First-principles data

r2SCAN predicts that CaF2-type platinum dialuminide has a shear modulus of 45 GPa and a Young's modulus of 123 GPa.